Simulation summary

PBEsol at r²SCAN's lattice run on 4H-SiC, chlorine substituting for carbon adjacent to boron substituting for silicon, 4H polytype, charge +2, Cs symmetry finished: mean distance from B to 3 C neighbours (for the defect's B) = 1.639 Å